Crystal & Space group & Functional & Remark & Result \\
\hline
HfPdGe & F-43m, no. 216 & rSCAN & without LO-TO splitting & highest optical phonon frequency at Γ 204 cm⁻¹ \\
ordered In0.75Ga0.25Te0.5S0.5 & Cm, no. 8 & r²SCAN+D3(BJ) & - & density 4.973 g/cm³; mean nearest-neighbor separation 2.554 Å; lattice parameter a 17.95 Å; cell parameter along the b axis 4.016 Å; unit-cell edge length c 6.933 Å; conventional-cell β 101.4 ° \\